{"compound": "Ba2LuVO6", "space_group": "Fm-3m", "method": "LDA", "electron band mass [mₑ]": 0.79}
{"compound": "HfPd2Si2", "space_group": "I4/mmm, No. 139", "method": "PET-OMAD-S (machine-learned potential)", "remark": "doubtful: the cell is unstable against strain in DFT", "elastic stiffness c44 [GPa]": 72.94, "ν (Hill average)": 0.351, "aggregate compressional wave velocity VP [km/s]": 5.105, "transverse sound velocity vt of the polycrystalline aggregate [km/s]": 2.449, "Debye temperature from elastic constants [K]": 330.0}
{"compound": "HfSSe", "space_group": "P3m1, No. 156", "system": "+2% equibiaxial strain in (0001)", "method": "r2SCAN+D3(BJ)", "a [Å]": 3.764, "c [Å]": 23.96, "crystallographic density Dx [g/cm^3]": 6.540, "average nearest-neighbour interatomic distance [Å]": 2.610, "minimum distance from S to its nearest neighbors [Å]": 2.558, "maximum first-shell bond length around sulfur [Å]": 2.571}
{"compound": "Ga3Al2As4Sb", "space_group": "R3m", "method": "TM", "volume per atom [Å³/atom]": 23.7}